Calculated properties

Crystal, Symmetry, System, Theory, Result
GaSb (gallium antimonide), F-43m, "under a constant hydrostatic pressure of 4 GPa, in tension along [111], other stresses relaxed, stress and strain counted from the hydrostatic state", DFT-r2SCAN, deformation enthalpy at 1% elongation 1.0 meV atom⁻¹; deformation enthalpy at 2.5% elongation 6.1 meV atom⁻¹; deformation enthalpy at 5% elongation 23.9 meV atom⁻¹; deformation enthalpy at 7.5% elongation 52.2 meV atom⁻¹; deformation enthalpy at 10% elongation 89.8 meV atom⁻¹; deformation enthalpy at 12.5% elongation 135.3 meV atom⁻¹
BAs (boron arsenide), F-43m, "under a constant hydrostatic pressure of 8 GPa, in tension along [100], other stresses relaxed, stress and strain counted from the hydrostatic state", DFT-r2SCAN, deformation enthalpy at 1% elongation 1.2 meV atom⁻¹; deformation enthalpy at 2.5% elongation 7.2 meV atom⁻¹; deformation enthalpy at 5% elongation 28.8 meV atom⁻¹; deformation enthalpy at 7.5% elongation 64.4 meV atom⁻¹; deformation enthalpy at 10% elongation 113.6 meV atom⁻¹; deformation enthalpy at 12.5% elongation 175.7 meV atom⁻¹
AlAs (aluminum arsenide), F-43m, "under a constant hydrostatic tension of 2 GPa, in shear on (111) along [11-2], other stresses relaxed, stress and strain counted from the hydrostatic state", DFT-r2SCAN, enthalpy per atom relative to the unsheared state at a shear strain of 42% 301.2 meV atom⁻¹; enthalpy per atom relative to the unsheared state at a shear strain of 45.5% 339.8 meV atom⁻¹; enthalpy per atom relative to the unsheared state at a shear strain of 49% 377.4 meV atom⁻¹; enthalpy per atom relative to the unsheared state at a shear strain of 52.5% 412.3 meV atom⁻¹
Ru (ruthenium), Fm-3m, "under a constant hydrostatic pressure of 4 GPa, in tension along [111], other stresses relaxed, stress and strain counted from the hydrostatic state", DFT-r2SCAN, deformation enthalpy at 1% elongation 2.5 meV atom⁻¹; deformation enthalpy at 2.5% elongation 15.6 meV atom⁻¹